Calculated properties

Task: estimate the PET-OMAD-S+D3(BJ) (machine-learned potential) result for Ba2ZrTiO6 in P4mm (at 6 GPa).
Answer: relative enthalpy ΔH vs. the Pmm2 polymorph -11.06 meV per atom

Task: estimate the rSCAN result for Na2TaNbO6 in P4/mmm (at 12 GPa).
Answer: relative enthalpy ΔH vs. the Pmm2 polymorph 3.10 meV per atom